Computed values

| formula | system | method | remark | specific resistance added to the clean boundary's [fΩ m²] | specific resistance [fΩ m²] | mean electron reflection probability (incident from the (3 -4 0) grain) [%] | mean electron reflection probability (incident from the (2 -11 10) grain) [%] | Landauer conductance per area [×10¹⁵ S/m²] |
|---|---|---|---|---|---|---|---|---|
| oxygen interstitial impurity at the Σ75 asymmetric boundary in bcc tungsten ((3 -4 0)/(2 -11 10), 52.2° misorientation) | ML-potential energy ranking 106 of 117 (1 = lowest energy), solute loading 0.66 atoms per nm² | LAK + Landauer transport | the same calculation in r2SCAN missed its lab check on pure metals' clean boundaries; it moved off that site as it relaxed | 0.040 | 2.04 | 59.3 | 59.0 | 0.2895 |